First-principles data

wurtzite Al<sub>0.75</sub>Sc<sub>0.25</sub>N alloyed with Gd at 2.08% of the cation sites (zero stress, one Al<sub>35</sub>Sc<sub>12</sub>GdN<sub>48</sub> special quasirandom structure (SQS), single-domain) was studied in r2SCAN+rVV10 (remark: not checked against measurements), where its piezoelectric constant e<sub>33</sub> equals 2.21 C m⁻², its piezoelectric constant e<sub>31</sub> equals -0.70 C m⁻², its piezoelectric constant e<sub>15</sub> equals -0.30 C m⁻² and its e31,f equals -1.85 C m⁻².

Arsenic-site germanium in AlAs (1×10²⁰ cm⁻³ of defects in the -1 charge state, neglecting phonon-carrier scattering) was studied in r2SCAN + T-matrix and Boltzmann transport (remark: this method missed its lab check on dopants that give free carriers; the defect's scattering is probably a little low; the change in the bonds probably reaches beyond the atoms calculated), where its mean inverse phonon lifetime at 0.5 THz from defect-induced force-constant changes alone equals 0.0014 ns⁻¹, its mean inverse phonon lifetime at 1 THz from defect-induced force-constant changes alone equals 0.025 ns⁻¹, its mean inverse phonon lifetime at 1.5 THz from defect-induced force-constant changes alone equals 0.14 ns⁻¹, its mean inverse phonon lifetime at 2 THz from defect-induced force-constant changes alone equals 0.70 ns⁻¹, its mean inverse phonon lifetime at 3 THz from defect-induced force-constant changes alone equals 17 ns⁻¹ and its mean inverse phonon lifetime at 4 THz from defect-induced force-constant changes alone equals 13 ns⁻¹.

A Ga atom (neighbours O at 1.84, 1.86 and 1.96 Å; H at 1.57 Å; nearest metal In at 2.76 Å; 1.57 Å from the defect) at interstitial H (charge -1; as H on metal; nearest metals Ga at 1.6 Å, Ga at 2.5 Å, In at 2.7 Å, Ga at 3.2 Å and Ga at 3.8 Å) in reduced-density amorphous InGaZnO<sub>4</sub> (ρ = 5.24 g cm⁻³) was studied in r2SCAN ΔSCF (remark: not checked against measurements; a learned potential made the glass; usually not the lowest form at this charge; without the cell's charged background, about 0.2 eV higher per unit of positive charge), where its Ga 2p core-level binding energy shift relative to the Ga average in the defect-free film equals -0.13 eV.

Within HSE06, Sb on N's site in β-Si3N4 [P63/m] (on the N site with 3 Si neighbours at a mean 1.74 Å, net spin 0 μB at charge 0 and 1 μB at charge -1) (remark: it has rearranged away from the named sites; one charge is never the lowest (negative U); such energies were too low in their lab check) is found to have a vertical optical ionization energy, electron to the conduction band, initial charge state -1 of 2.53 eV and an E<sub>em</sub> for hole capture at q = -1 (vertical, if radiative) of 3.23 eV.

a pair of neutral Zr and Rh atoms in vacuum (most stable electronic state found, E = 0 for the dissociated atoms) was studied in scalar-relativistic MP2 (remark: not checked against measurements), where its V(r = 1 Å) equals 180.2 eV, its V(r = 1.1 Å) equals 106.1 eV, its V(r = 1.2 Å) equals 61.57 eV and its V(r = 1.3 Å) equals 34.12 eV.

The recoil ejection of Cl from the surface of initially clean Ru(0001) with 5.3 Cl atoms added per nm² (T = 0 K, cell area A = 0.76 nm², outward recoil ⊥ surface, outermost Cl bound to 3 substrate Ru atoms) was studied in r2SCAN molecular dynamics (remark: this method missed its lab check on differences between elements' cohesive energies; from the kinematics of one elastic head-on hit from behind, so not a sputtering threshold), where its kinematic minimum of the He ion energy for producing the threshold recoil equals 10.9 eV, its kinematic minimum of the Ne ion energy for producing the threshold recoil equals 4.28 eV, its kinematic minimum of the Ar ion energy for producing the threshold recoil equals 3.97 eV, its kinematic minimum of the Kr ion energy for producing the threshold recoil equals 4.74 eV, its kinematic minimum of the Xe ion energy for producing the threshold recoil equals 5.91 eV and its minimum incident electron energy to transfer the threshold recoil energy equals 60.4 keV.

Within r²SCAN, a gallium monovacancy in CuAu-I ordered In<sub>0.5</sub>Ga<sub>0.5</sub>As [No. 115] (total magnetic moment 1 μB for q = -2 and 0 μB for q = -3) (remark: one charge would lose its carrier to a band; this method missed its lab check) is found to have a transition level ε(3-/2-) measured from the VBM of 0.41 eV and a transition level ε(3-/2-) measured down from the CBM of -0.11 eV.

the gas-phase reaction Ta(OEt)5 → Ta(OH)(OEt)4 + C2H4 was studied in r2SCAN-D4//PBE0-D3(BJ) (remark: not checked against measurements), where its ΔH^‡(298 K), single step equals 240.2 kJ/mol.

Within r2SCAN+rVV10, tetragonal Hf<sub>0.5</sub>Zr<sub>0.5</sub>O<sub>2</sub> in P42/nmc with Sc at 6.25% of the cation sites, compensating O vacancies at 1.56% and non-compensating O vacancies at 1.56% of the O sites (no applied stress, one SQS realization with cell contents Hf<sub>15</sub>Zr<sub>15</sub>Sc<sub>2</sub>O<sub>62</sub>) is found to have a volumetric mass density of 8.029 g/cm3 and an effective polar-mode frequency of 211 1/cm.

Within transition-state theory on r2SCAN+rVV10, the reaction O-H* + HfCp(NMe2)3 → O-Hf(C5H5)(NMe2)2* + HNMe2 (HfCp(NMe2)3 = (cyclopentadienyl)tris(dimethylamido)hafnium) at a full inhibitor layer of 2,2,6,6-tetramethyl-3,5-heptanedione (enol) (bound by Hthd + OH* → C11H19O2* + H2O; 1.7 per nm²), less one molecule per cell, on OH-terminated amorphous HfO<sub>2</sub> (6.7 OH nm⁻²) (at a gas pressure of 10 Pa, in a 1.19 nm² simulation cell) (remark: not checked against measurements; one patch of a glass that a learned potential made; with estimated vibrations) is found to have a log10 of the net rate per site in s⁻¹ at 150 °C, ignoring competing reactions of 4.1, a log10 of the net rate per site in s⁻¹ at 250 °C, ignoring competing reactions of 3.5 and a log10 of the net rate per site in s⁻¹ at 350 °C, ignoring competing reactions of 2.4.

Within r2SCAN+rVV10, a freestanding (11-20)-oriented film of wurtzite ZnO (P63mc, 10 cation layers thick) (surface loading of 3 H<sub>2</sub>O for every 29 Å² of each face) (remark: not checked against measurements) is found to have a ratio of mid-film to bulk polar displacement along the bulk polar direction of 100 %, a magnitude of the cation off-centring relative to the anions, parallel to the surface, at the centre of the film of 0.626 angstrom and a mid-film cation–anion polar displacement (out-of-plane magnitude) of 0.000 angstrom.

Within rev-vdW-DF2//r2SCAN+rVV10, the reaction Ru(tmm)(CO)3 → Ru(tmm)(CO)2* + CO* (Ru(tmm)(CO)3 = tricarbonyl(trimethylenemethane)ruthenium) at a full inhibitor layer of ethanol (bound by EtOH → C2H5O* + ½ H2; 4.7 per nm²) on Cu (111), bare (supercell area of 1.48 nm²) (remark: not checked against measurements; the inhibitors move aside, over an unknown barrier; the top may be a constrained point on the way into the layer) is found to have a transition-state energy relative to the separated reactants of 1.26 eV, an energy barrier with respect to the adsorbed state of 1.56 eV and a ΔE<sub>TS</sub> = E<sub>TS</sub>(with inhibitor) − E<sub>TS</sub>(without inhibitor), best site on each surface of 1.33 eV.

N on Si's site in diamond cubic Si [Fd-3m] (neutral, 1 unpaired electron, N relaxed off the site) was studied in HSE06 (partly with r2SCAN force constants) + T-matrix and Boltzmann transport (remark: the same calculation in r2SCAN missed its lab check; leaves out scattering by the defect's spin or reorientation; from a small supercell, whose images affect the defect strongly), where its threshold defect concentration (10% decrease in lattice thermal conductivity κ<sub>lat</sub>, 300 K) equals 7.6e+18 per cm³ and its threshold defect concentration (50% decrease in lattice thermal conductivity κ<sub>lat</sub>, 300 K) equals 1.2e+20 per cm³.

Within r2SCAN+rVV10, a free-standing (112) film of 8 cation layers cut from tetragonal (P42/nmc) Hf0.5Zr0.5O2 (indexed on a 3.6 × 3.6 × 5.2 Å cell, Hf and Zr in alternate planes, with 3 × (O added as a peroxide) on each face per 37 Å² cell) (remark: not checked against measurements; it may have no barrier to the lower form; only metastable) is found to have an average cation Bader charge in cation layer 7 (counted from the surface with the higher vacuum level) of 2.65 e and an average cation Bader charge in cation layer 8 (counted from the surface with the higher vacuum level) of 2.63 e.

Within PBEsol, 6-atom Sb cluster supported on α-cristobalite SiO<sub>2</sub>(101) with a single-silanol density of 4.9 nm⁻² (adsorbed without reacting with the surface) (remark: the same calculation in r2SCAN+rVV10 missed its lab check; the flat form isn't level) is found to have an energy of the heaped or upright form less the flat-lying form of -2.00 eV.

H atom loss from gaseous GeHBr to form GeBr was studied in ωB97M-V//ωB97X-D3(BJ) (remark: not checked against measurements), where its D_0 equals 2.75 eV.

Within PBEsol, tetragonal (P42/nmc) HfO2 with Mg on 3.12% of the cation sites and compensating vacancies on 1.56% of the O sites (stress-free, one quasi-random Hf31MgO63 cell) (remark: the same calculation in r2SCAN+rVV10 missed its lab check; the tetragonal cell is distorted, and is tetragonal only on average; the cell is held, and may deform if free; linear only in small fields) is found to have a direction-averaged clamped-strain static permittivity of 68.4, a lowest principal low-frequency permittivity at constant strain, electronic plus ionic of 19.9, a median principal value of the static relative permittivity tensor, constant strain of 74.5 and a highest principal static k value at fixed strain of 110.6.

gaseous As(OH) was studied in PBE0-D3(BJ), where its As-O bond distance, center to ligand equals 1.782 angstrom, its IAO partial charge of the central As atom equals 0.36 e and its Bader partial charge on the As centre equals 0.57 e.

Within r²SCAN, a single silicon atom adsorbed on the Pd/Si-terminated (10-10) face of Pd<sub>2</sub>Si in the Fe<sub>2</sub>P structure (unreconstructed surface, lowest-energy termination) (remark: not checked against measurements; the vibrations may not be converged with the k-points; the crystal distorts easily, so it may depend on the cell; may be far off, as the crystal is nearly unstable) is found to have a Vineyard prefactor for hopping along [001] of 1.0 THz.

Within HSE06, substitutional defect H_Te in an unsupported 2H-MoTe<sub>2</sub> sheet one monolayer thick (remark: such values missed their lab check) is found to have a transition level ε(0/+) measured from the VBM of 0.34 eV, a transition level ε(0/+) measured down from the CBM of 1.23 eV, a (+1/0) charge transition level relative to the vacuum level of -4.88 eV, a transition level ε(-/0) measured from the VBM of 1.02 eV, a transition level ε(-/0) measured down from the CBM of 0.54 eV and a (0/-1) charge transition level relative to the vacuum level of -4.19 eV.

Al(CH<sub>3</sub>)<sub>2</sub>ClF on Al-terminated RuAl(100) was studied in RPBE//rev-vdW-DF2 (remark: the same calculation in rev-vdW-DF2 missed its lab check), where its reaction energy of formation from solid aluminum and the gases CH<sub>4</sub>, HCl, HF and H<sub>2</sub> equals -2.88 eV.

the sixth transition state in the aqueous cleavage of the Si-N bond of Si(NHSiH3)(NH2)2-NHSiH3 (a cluster model of silicon nitride) by water (helped by H3PO4) (3 further explicit waters, etchant at 1 mol/L, associative path; at this point: Si-N breaks) was studied in ωB97M-V/SMD//B3LYP-D4, where its Si–N(leaving group) Wiberg bond index equals 0.18, its intrinsic atomic orbital (IAO) charge on the Si center equals 1.78 e and its IAO partial charge of the leaving nitrogen atom equals -0.98 e.

Within HSE06, interstitial H near the interface of Si3N4 on the polar faces of Al0.25Ga0.75N (5.8 Å into the Al0.25Ga0.75N from interface 2, the N face, (000-1), of Al0.25Ga0.75N against Si3N4, bonded to 1 N at charge +1, bonded to 3 Al at charge -1, Fermi level at the VBM of Al0.25Ga0.75N, against H2 molecules) (remark: one site in one model; not checked against measurements) is found to have a formation energy for a defect charge of +1 of -1.76 eV.

Within LC-ωPBE-D3(BJ)/SMD//B3LYP-D4, the aqueous cleavage of the Si-O bond of Si(OH)3-OSi(OH)3 (a cluster model of SiO2) by water (helped by acetic acid) (3 further explicit waters, etchant at 1 mol/L, an alternative to the lowest path found, associative path) (remark: this method missed its lab check) is found to have an overall free-energy barrier ΔG‡ (25 °C, largest climb from the reactants or any earlier minimum) of 84.5 kJ/mol.